{"formula": "isolated neutral Os–Ir diatomic system", "case": "lowest state found, referenced to the free atoms", "xc": "scalar-relativistic PBE0", "remark": "not checked against measurements; lacks spin-orbit coupling, which matters here", "interatomic potential at 1.1 Å [eV]": 180.5, "interatomic potential at 1.2 Å [eV]": 108.2, "interatomic potential at 1.3 Å [eV]": 63.70, "interatomic potential at 1.4 Å [eV]": 36.36, "interatomic potential at 1.5 Å [eV]": 19.66, "interatomic potential at 1.6 Å [eV]": 9.558}
{"formula": "isolated neutral Tc–Re diatomic system", "case": "lowest state found, referenced to the free atoms", "xc": "scalar-relativistic LDA", "remark": "not checked against measurements", "interatomic potential at 0.8 Å [eV]": 634.8, "interatomic potential at 0.9 Å [eV]": 370.7, "interatomic potential at 1 Å [eV]": 218.0}